Calculated properties

Task: estimate the MS1 result for a hafnium dopant on a lanthanum site (Hf_La) in La₂Pd₄GaAl₃ (C222) (1 in 6) (remark: doubtful: it includes the strain energy of another functional's geometry).
Answer: substitution energy 1.72 eV

Task: estimate the PET-OMat-S (machine-learned potential) result for Cu substituting for V in B2 VRu (Pm-3m) (1 in 16).
Answer: substitution energy -0.23 eV

Q: What does hybrid DFT (HSE06) give for a silicon dopant on a nitrogen site (Si_N) (next to 4 Al) in Ga₂Al₃N₄P (I4̄m2) (1 in 20)?
A: The substitution energy is 6.79 eV.

Task: estimate the DFT (LDA) result for a germanium dopant on a phosphorus site (Ge_P) in AgCuPS₄ (I4̄) (1 in 5) (remark: doubtful: it includes the strain energy of another functional's geometry).
Answer: substitution energy 0.77 eV

Q: What does PET-OMat-S (machine-learned potential) give for an yttrium dopant on a barium site (Y_Ba) in Ba₂LaRuO₆ (R3̄) (1 in 6) (remark: not the ground state)?
A: The substitution energy is -1.25 eV.

Task: estimate the DFT (r2SCAN) result for a niobium dopant on a titanium site (Nb_Ti) in TiSi₃C₄ (Amm2) (1 in 6).
Answer: substitution energy 1.77 eV

Q: What does r²SCAN+rVV10 give for a nitrogen dopant on an oxygen site (N_O) (next to 1 Mn and 2 Ti) in TiMnO₄ (P2₁/c) (1 in 24)?
A: The substitution energy is 4.43 eV.

Q: What does hybrid DFT (HSE06) give for a nitrogen dopant on an oxygen site (N_O) (site 1 of 2) in Mn₂InTaO₆ (R3) (1 in 24) (remark: doubtful: it includes the strain energy of another functional's geometry)?
A: The substitution energy is 3.92 eV.

Task: estimate the SevenNet-l3i5 (machine-learned potential) result for a cadmium dopant on a zinc site (Cd_Zn) (next to 6 Ag and 4 Zn) in SrAg₇Zn₅ (C2) (1 in 10).
Answer: substitution energy 0.09 eV

Q: What does PET-OMat-S+D3(BJ) (machine-learned potential) give for Cd substituting for Sc in ScBiO4 (Cmmm) (1 in 4)?
A: The substitution energy is 8.21 eV.

Task: estimate the DFT (r2SCAN) result for a niobium dopant on a silicon site (Nb_Si) in 1T-SiTe₂ (1 in 18) (remark: doubtful: it includes the strain energy of another functional's geometry).
Answer: substitution energy -1.10 eV

Q: What does BLYP give for a lead dopant on a silver site (Pb_Ag) (next to 4 Ag, 5 Co and 3 Cu) in Co₂Ag₂Cu₃ (Cm) (1 in 10) (remark: doubtful: it includes the strain energy of another functional's geometry)?
A: The substitution energy is 0.89 eV.

Task: estimate the hybrid DFT (HSE06) result for an iodine dopant on a selenium site (I_Se) (next to 1 Sb and 2 Y) in K₂YSbSe₄ (P2/m) (1 in 16) (remark: doubtful: it includes the strain energy of another functional's geometry).
Answer: substitution energy 1.24 eV

Task: estimate the rev-vdW-DF2 result for Cu substituting for Rh (site 2 of 2) in La8Rh5Ag (I-4) (1 in 10) (remark: doubtful: it includes the strain energy of another functional's geometry).
Answer: substitution energy 1.32 eV

Q: What does MACE-MPA-0 (machine-learned potential) give for Cd substituting for In in Ti5In3 (P63/mcm) (1 in 12)?
A: The substitution energy is 0.60 eV.

Q: What does DFT (r2SCAN) give for an oxygen dopant on a nitrogen site (O_N) (5-fold site) in K₂BC₃N₃ (Fdd2) (1 in 12)?
A: The substitution energy is -0.70 eV.

Task: estimate the hybrid DFT (HSE06) result for a chlorine dopant on an oxygen site (Cl_O) (1-fold site) in SrCaS₂O₈ (P3̄m1) (1 in 24).
Answer: substitution energy 3.28 eV

Q: What does optB88-vdW give for an antimony dopant on an arsenic site (Sb_As) (8-fold site) in Nb₄Rh₅As₅ (I4̄) (1 in 15) (remark: doubtful: it includes the strain energy of another functional's geometry)?
A: The substitution energy is 0.13 eV.

Task: estimate the hybrid DFT (HSE06) result for a manganese dopant on a molybdenum site (Mn_Mo) (next to 4 Mo and 4 Nb) in Nb₂WMo₄ (R3m) (1 in 16) (remark: doubtful: it includes the strain energy of another functional's geometry).
Answer: substitution energy 2.20 eV

Task: estimate the rVV10 result for I substituting for Te in tetradymite (Bi2Te2S) (R-3m) (1 in 14).
Answer: substitution energy -0.24 eV

Task: estimate the hybrid DFT (HSE06) result for an iron dopant on a silver site (Fe_Ag) in AgGaTe₂ (I4̄2d) (1 in 8) (remark: doubtful: it includes the strain energy of another functional's geometry).
Answer: substitution energy 0.46 eV

Task: estimate the DFT (LDA) result for Mo substituting for Fe (15-fold site) in Fe5Si3 (P63/mcm) (1 in 20) (remark: doubtful: it includes the strain energy of another functional's geometry).
Answer: substitution energy 1.03 eV

Q: What does DFT-PBEsol give for a cadmium dopant on a tin site (Cd_Sn) (site 5 of 5) in Zr₄NbNi₅Sn₅ (R3m) (1 in 15)?
A: The substitution energy is 1.54 eV.

Task: estimate the DFT (r2SCAN) result for Pb substituting for Li (site 1 of 2) in Li2MgMnF6 (R3) (1 in 8).
Answer: substitution energy 5.76 eV

Task: estimate the hybrid DFT (HSE06) result for a tin dopant on an aluminum site (Sn_Al) in a sheet of AlCl₃ (1 in 8).
Answer: substitution energy 3.44 eV

Task: estimate the hybrid DFT (HSE06) result for a chlorine dopant on a selenium site (Cl_Se) in kesterite Cu₂ZnSnSe₄ (1 in 20) (remark: doubtful).
Answer: substitution energy 0.54 eV

Task: estimate the hybrid DFT (HSE06) result for an indium dopant on a zinc site (In_Zn) in Rh₄ZnGe₂ (P4/mmm) (1 in 4).
Answer: substitution energy 1.03 eV

Q: What does BEEF-vdW give for Rb substituting for Ba (12-fold site) in Ba3SrNb2O9 (P-3m1) (1 in 9) (remark: doubtful: it includes the strain energy of another functional's geometry)?
A: The substitution energy is 4.50 eV.

Task: estimate the PET-OMat-S (machine-learned potential) result for Ir substituting for Hf in Hf2S (P63/mmc) (1 in 16).
Answer: substitution energy 0.46 eV

Task: estimate the DFT (r2SCAN) result for a sodium dopant on a germanium site (Na_Ge) in β-MoGe₂ (I4/mmm) (1 in 18).
Answer: substitution energy 1.90 eV

Task: estimate the r²SCAN+rVV10 result for a rhodium dopant on an iron site (Rh_Fe) in naquite (FeSi) (1 in 32) (remark: doubtful: it includes the strain energy of another functional's geometry).
Answer: substitution energy -1.33 eV

Q: What does r²SCAN+SOC give for a cadmium dopant on an indium site (Cd_In) in InB₄P₅ (Imm2) (1 in 5) (remark: doubtful: it includes the strain energy of another functional's geometry)?
A: The substitution energy is -0.18 eV.